γ-H<sub>4</sub>NBr, +0.75% strain applied along the [100] axis; PBEsol+D3; lowest ω<sub>opt</sub>(Γ) (< 0 if imaginary): 77.88 cm^-1
In<sub>3</sub>Sn [I4/mmm]; PET-OMat-S (machine-learned potential); lowest ω<sub>opt</sub>(Γ) (< 0 if imaginary): 54.85 cm^-1
InAlO3 [C2/m]; rVV10; volume: 12.0 Å3/atom
Ag<sub>2</sub>Zn<sub>2</sub>TeO<sub>6</sub> [C2/m]; GGA-PBEsol (remark: doubtful); static dielectric constant κ: 8.8
Sc<sub>6</sub>Co<sub>3</sub>NiZn<sub>2</sub> [I4mm]; N12; theoretical electronic band gap: 0.00 eV
IrGaAl<sub>2</sub> [Cmcm], constrained to the CoGaAl<sub>2</sub> lattice; GGA-PBEsol; D(E) averaged from about 0.2 eV below to about 0.2 eV above E<sub>F</sub>: 0.319 states/eV per atom
Cu<sub>3</sub>Ga<sub>3</sub>SiSe<sub>8</sub> [P-4]; RS-DDH; theoretical electronic band gap: 1.84 eV
Ir2MnAl [P4/mmm]; HSE; net magnetization: 1.12 Bohr magnetons per atom
Ba3B2Sn3O12 [P-62m]; GGA-PBEsol; theoretical E<sub>g</sub> (direct): 2.635 eV
TiPd2In [Fm-3m]; r2SCAN-L; heat of formation: -0.55 eV/atom
InGa3Te3Se [P3m1], +1.5% biaxial strain in the (0001) plane; PET-OMat-S+D3(BJ) (machine-learned potential); volume: 30.4 Å3/atom
Ba2La2O5 [C2/m]; optB86b-vdW+U; theoretical electronic band gap: 2.89 eV
CrPb<sub>4</sub> [Im-3m]; GAM (remark: not the ground state); D(E) averaged from about 0.2 eV below to about 0.2 eV above E<sub>F</sub>: 0.697 states/eV per atom; spin polarization ratio near the Fermi energy: 26.17 %; maximum site-projected spin moment: 3.858 μB
TaVRu<sub>2</sub> [P4/mmm], constrained to the ZrVRu<sub>2</sub> lattice; HSE12s; theoretical electronic band gap: 0.00 eV
Cu2AuSn2 [P3m1], at 3 GPa; PET-OMat-S (machine-learned potential); volume: 18.6 Å3/atom
SnZn<sub>4</sub>Te<sub>5</sub> [P3m1]; r²SCAN (remark: without LO-TO splitting); highest phonon wavenumber at q = 0 (without LO–TO splitting): 188 cm^-1
cuprous nitrate [R-3c]; optB88-vdW (remark: doubtful: the gap is so narrow that the bands may be inverted); electron effective mass: 1.39 m₀
Au<sub>2</sub>Cu<sub>2</sub>InSn [I4mm]; LDA; volume: 17.2 Å3/atom
TiWNi<sub>2</sub>Zn<sub>2</sub> [P-3m1]; HSE; lowest ω<sub>opt</sub>(Γ) (< 0 if imaginary): 102.2 cm^-1
ScAgSe2 [P3m1]; TPSSh; theoretical electronic band gap: 1.84 eV
GaAlBAs<sub>3</sub> [P3m1], at 2.5 gigapascals; PET-OMat-S (machine-learned potential); volume: 19.8 Å3/atom
lanthanum yttriate [P2<sub>1</sub>/m]; HSE; volume: 18.6 Å3/atom
Ag<sub>2</sub>HgSnSTe<sub>3</sub> [Cm], at 2 gigapascals; SG4 (remark: doubtful: the gap is so narrow that the bands may be crossed or inverted); theoretical E<sub>g</sub> (direct): 0.246 eV
CdHg<sub>3</sub>STe<sub>3</sub> [R3m]; MS0; volume: 32.2 Å3/atom